Calculated properties

According to r2SCAN, La substituting for Sr in SrMgSe2 (space group R-3m) (1 in 7) (remark: doubtful) has a total spin moment per cell of 0.333 μB and a largest local spin magnetic moment μ_spin of 0.081 μB.
According to LDA+U, the neutral He_{i} defect in CuSrLiF6 (space group P312, trigonal) (27-atom simulation cell) has a total spin moment per cell of 6 μB and a largest local spin magnetic moment μ_spin of 1.173 μB.